First-principles data

Y6SbP4 in Cmcm, orthorhombic by r²SCAN => net spin moment 0.00 μ_B/atom